DFT results

crystal & system & method & remark & result \\
\hline
monolayer of HfOCl$_{2}$ isostructural with NbOI$_{2}$ & paraelectric phase, fully relaxed & GGA-PBEsol & not checked against measurements; it has no polar well & energy relative to the polar phase 0.0 meV per 8-atom cell \\
monolayer of NbOF$_{2}$ isostructural with NbOI$_{2}$ & lowest form kept from a search in a 2×1 cell, on the polar form's lattice, space group Pbam & r²SCAN+rVV10 & not checked against measurements; only roughly relaxed, and may have returned to the polar or another known form & energy relative to the polar phase -18.00 meV per 8-atom cell; size of the electrostatic potential jump across it 0.00 V; thickness measured from the bottom atomic plane to the top atomic plane 3.16 Å \\